First-principles data

According to PET-OMat-S (machine-learned potential), As2PdPt2 [R-3m] has a ΔEf of -0.33 eV per atom.
According to DFT-LDA, ordered AlP0.5Sb0.5 [P3m1] (uniaxially strained by -1.5% along [11-20]) (remark: doubtful: the gap is so narrow that the bands may be crossed or inverted) has a computed lowest direct bandgap of 0.120 eV.